We ran r²SCAN on V2AlC (P63/mmc) (MAX-phase structure, in tension along [10-10], other stresses relaxed) and found that its lowest vibrational frequency of a small supercell strained 22.5% in tension (rigid translations removed, imaginary shown as negative) is 1.55 THz.

We ran RPBE//r²SCAN+rVV10 on the removal of one surface atom as GaF3(g) on GaN(0001), with NH2 on three in four of the top Ga atoms and NH3 on the rest, after adsorbing 7.6 HF per nm² (1.05 nm² cell) (remark: not checked against measurements; an upper bound; the polar slab has an unscreened field) and found that its energy cost of removal at the easiest site found, with any ligands abstracted from the surface is 5.55 eV.

When SiH3SiH2SiH2 on Co/Si-terminated CoSi2(110) is calculated with optB88-vdW//rev-vdW-DF2 (remark: the same calculation in rev-vdW-DF2 missed its lab check; a bond is so stretched that an adsorbate may be little more than its pieces; some starts fell apart, so it may be short-lived), the formation energy referenced to gas-phase SiH4 and H2 is -1.64 eV.

When nickel interstitial in amorphous ZrO2 (charge 0, mean over cells' lowest sites) is calculated with r²SCAN (remark: this method missed its lab check; a learned potential made the glass), the distance from Ni to its nearest neighbor is 1.85 Å.

When an H atom (neighbours In at 1.78 Å (which has 4 O); nearest O at 2.46 and 2.57 Å) at an O vacancy holding one H (charge -1; as H on metal; the missing O was bonded to 1 In, 1 Ga and 2 Zn; nearest metals Zn at 1.5 Å, Ga at 1.7 Å, Zn at 2.0 Å, In at 2.6 Å and Ga at 3.5 Å) in amorphous In-Ga-Zn-O (In:Ga:Zn = 1:3:6) is calculated with HSE06 on r²SCAN geometries (remark: such values missed their lab check, which had only other elements; a learned potential made the glass; metals trap two of the electrons, and in HSE06 such forms are almost never as stable as charge +1), the ²H NMR quadrupolar coupling parameter C_Q is 0.054 MHz and the electric-field-gradient (EFG) asymmetry η is 0.20.

We ran r²SCAN+rVV10//rev-vdW-DF2 on MoO2Br2 on the Si-terminated (110) surface of Mo3Si precovered with 14.8 H/nm² (1.35 nm² cell) (remark: the same calculation in rev-vdW-DF2 missed its lab check on clean surfaces; the layer rearranges into a higher form than its reference, and a lower one may exist; it may split as it lands) and found that its adsorption energy penalty vs. the clean surface (positive = weaker binding) is -0.07 eV.

We ran r²SCAN on HSE06 geometries on the Ga_Al–N_O center in α-Al2O3 (charge +2, spin 1/2, about C1 symmetry, nucleus: Ga with 5 O at 1.82 to 2.13 Å, part of the defect, 2.64 Å from the atom with the most spin) (remark: the isotropic part lacks core polarization; in a test radical the isotropic part was over 25% off the all-electron value) and found that its isotropic hf interaction constant a of ⁶⁹Ga is -42.5 MHz and its ⁶⁹Ga anisotropic hyperfine parameter b (A∥ = a + 2b) is 1.88 MHz.

We ran PBEsol on HSE06 geometries on the Ga_Mg–Ti_Mg center in rock-salt MgO (charge -1, spin 1, about C2v symmetry) and found that its net unpaired spin on all gallium atoms combined is 0.00 electrons, its net unpaired spin on all magnesium atoms combined is 0.12 electrons, its net unpaired spin on all oxygen atoms combined is 0.28 electrons and its net unpaired spin on all titanium atoms combined is 1.60 electrons.